DFT results

ScGaAl2N4 (Pm) (-1.5% biaxial strain in the (100) plane, other dimensions held) was studied in HSE06+BSE, where its refractive index at 589 nm with excitons equals 2.414.

ScGa2AlN4 (P3m1) (-3% biaxial strain in the (0001) plane) was studied in HSE06+BSE, where its refractive index at 589 nm with excitons equals 2.426.

rhombohedral Sc₂PbSnO₆ (R3) was studied in HSE06+BSE, where its refractive index at 589 nm with excitons equals 2.375.

Within HSE06+BSE, orthorhombic Zn₄S₃Se (Pmm2) is found to have a refractive index at 589 nm with excitons of 2.739.